Task: estimate the optB88-vdW result for Au-site Ga (GaAu) (site 4 of 5) in Mg<sub>3</sub>Au<sub>12</sub>In [P4/mmm] (1 in every 24 substituted) (remark: doubtful: it includes the strain energy of another functional's geometry).
Answer: substitution energy 0.2 eV

Q: What does rev-vdW-DF2 give for Li<sub>3</sub>NbO<sub>4</sub> [Pmn2<sub>1</sub>] (remark: doubtful: it includes the strain energy of another functional's geometry)?
A: The ΔE<sub>f</sub> is -2.6 eV per atom.

Q: What does PET-MAD-S 1.6 (machine-learned potential) give for Ba<sub>3</sub>NF<sub>3</sub> [P2<sub>1</sub>/m] (remark: without LO-TO splitting)?
A: The highest Γ-point phonon frequency is 360 cm⁻¹.

Task: estimate the PET-OMat-S (machine-learned potential) result for CsKC<sub>2</sub> [Pnma].
Answer: atomic volume 28 Å^3/atom